First-principles data

C2/m β-Ga₂O₃ as a free-standing (100) film of 6 cation layers (hkl referred to a 12.2×3.0×5.8 Å cell, p(2×1) surface cell, clean surfaces, 2 Mg substituting Ga and 1 O vacancy per 35 Å², dopants in the topmost cation layer) was studied in one-shot HSE06 on r2SCAN+rVV10 orbitals and geometries (remark: not checked against measurements; the k-mesh can miss a band edge), where its ionization energy (IE) on the side nearer the dopant atoms equals 7.66 eV, its far-side ionization potential (IP) equals 7.90 eV, its electron affinity (EA) at the face closest to the dopants equals 3.81 eV, its electron affinity χ on the far side of the film equals 4.05 eV and its calculated bandgap (counting any surface states) equals 3.85 eV. Within one-shot HSE06 on r2SCAN+rVV10 orbitals and geometries, a slab model of the orthorhombic Pca21 Hf₀.₅Zr₀.₅O₂ (100) surface (free-standing, 6 cation layers) (c as polar axis, alternating Hf and Zr planes, 1×2 cell, no passivation, 1 Be for Hf with 1 O vacancy per cell of 51 Å², dopants in the top cation layer at the face lower in vacuum level before doping) (remark: not checked against measurements; the k-mesh can miss a band edge) is found to have an E_vac − E_VBM at the face with the higher vacuum level before doping of 8.36 eV, an ionization energy of the face with the lower pre-doping vacuum level of 8.15 eV, an EA, face with the higher undoped vacuum level of 3.03 eV, an EA on the side with the lower vacuum level before dopant incorporation of 2.82 eV and a calculated bandgap (counting any surface states) of 5.32 eV. Within r2SCAN+rVV10, a free-standing (001) film of 6 cation layers cut from monoclinic (P21/c) ZrO2 (2×1 cell, bare, doped with 1 Ca for Zr and 1 O vacancy per 54 Å² cell, dopants in the outermost cation layer) (remark: not checked against measurements; the k-mesh can miss a band edge) is found to have an ionization energy (IE) on the side nearer the dopant atoms of 6.51 eV, a far-side ionization potential (IP) of 7.97 eV, an electron affinity (EA) at the face closest to the dopants of 2.39 eV, an electron affinity χ on the far side of the film of 3.85 eV and a calculated bandgap (counting any surface states) of 4.12 eV. a free-standing (100) film of 6 cation layers cut from monoclinic (P21/c) HfO2 (with 1 × (3 O replaced by 2 N) on each face per 27 Å² cell) was studied in HSE06 on r2SCAN+rVV10 geometries (remark: this method missed its lab check; the k-mesh can miss a band edge), where its depth of the bulk valence band maximum below the average of the two surface vacuum levels equals 6.55 eV. an isolated slab with 6 metal-atom layers built from bulk P42/nmc ZrO₂ in the (101) orientation (2 adsorbed H₂O per face per 45 Å² surface unit cell, indices based on a 3.6 × 3.6 × 5.2 Å unit cell) was studied in r2SCAN+rVV10 (remark: not checked against measurements; sensitive to the arrangement of H; the k-mesh can miss a band edge), where its mean ionization potential (IP) of the top and bottom surfaces equals 6.88 eV, its χ (mean of both faces) equals 2.27 eV and its calculated bandgap (counting any surface states) equals 4.61 eV. a self-standing CeO₂(111) film of 5 cationic layers derived from the bulk Fm-3m fluorite structure (2 O adsorbed as peroxide per 51 Å² cell on each surface) was studied in one-shot HSE06 on r2SCAN+rVV10 orbitals and geometries (remark: this method missed its lab check; the k-mesh can miss a band edge), where its depth of the bulk valence band maximum below the average of the two surface vacuum levels equals 8.02 eV. Within r2SCAN+rVV10, an unsupported orthorhombic SnO₂(001) film (α-PbO₂ type, Pbcn, 10 cation layers) (pristine surface, indexed using lattice parameters 4.7, 5.7 and 5.2 Å) (remark: not checked against measurements; the k-mesh can miss a band edge) is found to have a mean ionization potential (IP) of the top and bottom surfaces of 7.54 eV, a χ (mean of both faces) of 6.26 eV and a calculated bandgap (counting any surface states) of 1.27 eV. Within one-shot HSE06 on r2SCAN+rVV10 orbitals and geometries, a free-standing (100) film of 6 cation layers cut from polar orthorhombic (Pca21) Hf0.5Zr0.5O2 (polar axis c, Hf and Zr in alternate planes, 1×2 cell, bare, doped with 1 Ta for Hf and 1 N for O per 51 Å² cell, dopants in the outermost cation layer at the face with the lower vacuum level before doping) (remark: not checked against measurements; the doped film is only metastable; the k-mesh can miss a band edge) is found to have an E_vac − E_VBM at the face with the higher vacuum level before doping of 8.36 eV, an ionization energy of the face with the lower pre-doping vacuum level of 7.92 eV, an EA, face with the higher undoped vacuum level of 3.69 eV, an EA on the side with the lower vacuum level before dopant incorporation of 3.25 eV and a calculated bandgap (counting any surface states) of 4.66 eV.